Computed values

LAK on r2SCAN geometries run on amorphous InGaZnO4 with a low mass density of 5.24 g cm⁻³, O atom (bonded to 1 In and 2 Ga; 2.95 Å from the defect) at interstitial H (charge +1; as a hydroxyl; nearest metals Ga at 2.4 Å, Zn at 2.4 Å, In at 3.1 Å, Ga at 3.3 Å and Ga at 3.3 Å) (remark: such values missed their lab check; a learned potential made the glass) finished: ¹⁷O C_Q = 4.38 MHz